{"compound": "trigonal ZrSn2S2Se4", "space_group": "P3m1, #156", "system": "-2.4% uniaxial strain along [0001]", "method": "MACE-MPA-0+D3(BJ) (machine-learned potential)", "atomic volume [A^3/atom]": 23.8}
{"compound": "cubic TiRh7", "space_group": "Fm-3m, #225", "method": "PBEsol+DMFT", "maximum long-time d-shell magnetic moment in the paramagnetic phase [μB]": 0.112, "maximum equal-time d-shell moment [μB]": 1.549, "m*/m_band": 1.201}
{"compound": "tetragonal LaNaOTe", "space_group": "P4/nmm, #129", "system": "on the lattice of LaNaOSe", "method": "DD-RSH-CAM+SOC", "theoretical E_g [eV]": 3.07}
{"compound": "tetragonal TiNiSi", "space_group": "P4/nmm, #129", "method": "MACE-MPA-0 (machine-learned potential)", "wavenumber of the lowest-lying optical phonon at the Brillouin zone centre (negative if imaginary) [cm^-1]": 156.0}